Calculated properties

Neutral antisite magnesium on the gallium sublattice in AuGaMg<sub>2</sub>Sr in I4mm, No. 107 (pure-element reservoirs, 25-atom supercell) was studied in DFT (r2SCAN), where its formation energy E<sub>f</sub> equals 0.93 eV.
Neutral antisite tin on the calcium sublattice (next to 12 Au and 4 Sn) in Au<sub>8</sub>Ca<sub>3</sub>Sn<sub>3</sub> in P-1, No. 2 (pure-element reservoirs, 28-atom supercell) was studied in DFT (r2SCAN), where its formation energy E<sub>f</sub> equals 2.72 eV.
The neutral oxygen vacancy (site 2 of 3) in K<sub>2</sub>NbO<sub>6</sub>Ta in Imm2, No. 44 (pure-element reservoirs, 30-atom supercell) was studied in MACE-MPA-0 (machine-learned potential), where its formation energy E<sub>f</sub> equals 5.18 eV.
Within hybrid DFT (HSE06), the neutral phosphorus vacancy (next to 2 Ga and 2 In) in GaIn<sub>4</sub>P<sub>3</sub>Sb<sub>2</sub> in I-4m2, No. 119 (pure-element reservoirs, 30-atom supercell) (remark: doubtful: it includes the strain energy of another functional's geometry) is found to have a formation energy E<sub>f</sub> of 3.02 eV.
Neutral antisite antimony on the indium sublattice in Ga<sub>3</sub>InP<sub>3</sub>Sb in Pmm2, No. 25 (pure-element reservoirs, 32-atom supercell) was studied in DFT (r2SCAN), where its formation energy E<sub>f</sub> equals 1.66 eV.
Within PET-MAD-S 1.6 (machine-learned potential), the neutral arsenic vacancy (site 2 of 2) in As<sub>3</sub>S<sub>2</sub>TeY<sub>6</sub> in C2/m, No. 12 (pure-element reservoirs, 36-atom supercell) is found to have a formation energy E<sub>f</sub> of 3.90 eV.
The neutral arsenic vacancy (site 5 of 6) in As<sub>6</sub>GaIn<sub>6</sub>N in P1, No. 1 (pure-element reservoirs, 42-atom supercell) was studied in MACE-MPA-0+D3(BJ) (machine-learned potential) (remark: doubtful: the cells may differ in a second way, such as a distortion that only some of them made, so their differences needn't come from the stated change), where its formation energy E<sub>f</sub> equals 1.24 eV.
The neutral yttrium vacancy in Ca<sub>2</sub>PtSrY in P4/mmm, No. 123 (pure-element reservoirs, 30-atom supercell) was studied in r2SCAN+D3(BJ), where its formation energy E<sub>f</sub> equals 1.66 eV.